Simulation summary

Within HSE, C substituting for Si in β-Si<sub>3</sub>N<sub>4</sub> in #176 (charge +1, spin 1/2, about Cs symmetry, nucleus: N with 3 Si at 1.73 Å, 2.8 Å from the atom with the most spin, mean of 2 alike) is found to have a principal ¹⁴N hyperfine value (smallest in size) of 0.12 MHz, a principal ¹⁴N hyperfine value (middle in size) of 0.14 MHz, a principal ¹⁴N hyperfine value (largest in size) of 3.48 MHz and a core-polarization part of the isotropic ¹⁴N hyperfine coupling of -0.90 MHz. Within HSE, an Al vacancy neighboring C substituting for N in wurtzite AlN (charge -1, spin 1/2, about Cs symmetry, nucleus: N with 4 Al at 1.88 to 1.90 Å, 2.91 Å from the atom with the most spin, mean of 2 alike) (remark: this charge is never the stable one) is found to have a principal ¹⁴N hyperfine value (smallest in size) of 1.30 MHz, a principal ¹⁴N hyperfine value (middle in size) of 1.31 MHz, a principal ¹⁴N hyperfine value (largest in size) of 7.67 MHz and a core-polarization part of the isotropic ¹⁴N hyperfine coupling of -1.95 MHz. Within HSE, Cu substituting for Ga in wurtzite GaN (charge 0, spin 1, about Cs symmetry, nucleus: N with 3 Ga at 1.95 to 1.96 Å and 1 Cu at 1.99 Å, 1.99 Å from the atom with the most spin, mean of 2 alike) is found to have a principal ¹⁴N hyperfine value (smallest in size) of 8.44 MHz, a principal ¹⁴N hyperfine value (middle in size) of 9.99 MHz, a principal ¹⁴N hyperfine value (largest in size) of 32.4 MHz and a core-polarization part of the isotropic ¹⁴N hyperfine coupling of -8.27 MHz. Within HSE, a Si vacancy in sinoite (Si<sub>2</sub>N<sub>2</sub>O) (charge -3, spin 1/2, about C1 symmetry, nucleus: N with 2 Si at 1.63 Å, 3.0 Å from the atom with the most spin) is found to have a principal ¹⁴N hyperfine value (smallest in size) of 9.15 MHz, a principal ¹⁴N hyperfine value (middle in size) of 9.19 MHz, a principal ¹⁴N hyperfine value (largest in size) of 14.2 MHz and a core-polarization part of the isotropic ¹⁴N hyperfine coupling of -1.42 MHz. H in an interstitial position neighboring N substituting for O in monoclinic Ga<sub>2</sub>O<sub>3</sub> (charge +1, spin 1/2, on the O site with 3 Ga at a mean 1.87 Å, about C1 symmetry, nucleus: N with 3 Ga at 1.87 to 1.96 Å, part of the defect and with the most spin) was studied in HSE (remark: this charge is never the stable one), where its principal ¹⁴N hyperfine value (smallest in size) equals -7.47 MHz, its principal ¹⁴N hyperfine value (middle in size) equals -7.52 MHz, its principal ¹⁴N hyperfine value (largest in size) equals 117 MHz and its core-polarization part of the isotropic ¹⁴N hyperfine coupling equals -42.0 MHz. Within HSE, a Zn self-interstitial neighboring N substituting for O in wurtzite ZnO in #186 (charge +2, spin 1/2, about C1 symmetry, nucleus: N with 5 Zn at 1.97 to 2.20 Å, part of the defect and with the most spin) is found to have a principal ¹⁴N hyperfine value (smallest in size) of -9.79 MHz, a principal ¹⁴N hyperfine value (middle in size) of -10.2 MHz, a principal ¹⁴N hyperfine value (largest in size) of 90.1 MHz and a core-polarization part of the isotropic ¹⁴N hyperfine coupling of -34.6 MHz. A vacancy of N in h-BN in P63/mmc (at the measured lattice, charge 0, spin 1/2, about Cs symmetry, nucleus: N with 3 B at 1.44 to 1.45 Å, 3.12 Å from the atom with the most spin) was studied in HSE, where its principal ¹⁴N hyperfine value (smallest in size) equals 2.48 MHz, its principal ¹⁴N hyperfine value (middle in size) equals 2.49 MHz, its principal ¹⁴N hyperfine value (largest in size) equals 4.80 MHz and its core-polarization part of the isotropic ¹⁴N hyperfine coupling equals -0.61 MHz. Within HSE, N in an interstitial position in 4H-SiC (4H polytype, charge +2, spin 1/2, about Cs symmetry, nucleus: N with 1 C at 1.27 Å and 2 Si at 1.84 Å, part of the defect and with the most spin) is found to have a principal ¹⁴N hyperfine value (smallest in size) of -5.14 MHz, a principal ¹⁴N hyperfine value (middle in size) of -6.10 MHz, a principal ¹⁴N hyperfine value (largest in size) of 75.1 MHz and a core-polarization part of the isotropic ¹⁴N hyperfine coupling of -27.5 MHz. A substitutional N impurity in diamond cubic Si (charge 0, spin 1/2, about C3v symmetry, nucleus: N with 3 Si at 1.84 Å, part of the defect, 3.14 Å from the atom with the most spin) was studied in HSE, where its principal ¹⁴N hyperfine value (smallest in size) equals 32.3 MHz, its principal ¹⁴N hyperfine value (middle in size) equals 32.3 MHz, its principal ¹⁴N hyperfine value (largest in size) equals 38.8 MHz and its core-polarization part of the isotropic ¹⁴N hyperfine coupling equals -1.53 MHz. Within HSE, N substituting for O neighboring F substituting for O in c-In<sub>2</sub>O<sub>3</sub> (charge +1, spin 1/2, about C1 symmetry, nucleus: N with 4 In at 2.11 to 2.54 Å, part of the defect and with the most spin) is found to have a principal ¹⁴N hyperfine value (smallest in size) of -13.3 MHz, a principal ¹⁴N hyperfine value (middle in size) of -13.5 MHz, a principal ¹⁴N hyperfine value (largest in size) of 98.4 MHz and a core-polarization part of the isotropic ¹⁴N hyperfine coupling of -38.8 MHz. N substituting for O in α-Al<sub>2</sub>O<sub>3</sub> (charge 0, spin 1/2, about C2 symmetry, nucleus: N with 4 Al at 1.89 to 2.02 Å, part of the defect and with the most spin) was studied in HSE, where its principal ¹⁴N hyperfine value (smallest in size) equals -19.2 MHz, its principal ¹⁴N hyperfine value (middle in size) equals -19.3 MHz, its principal ¹⁴N hyperfine value (largest in size) equals 95.7 MHz and its core-polarization part of the isotropic ¹⁴N hyperfine coupling equals -37.3 MHz.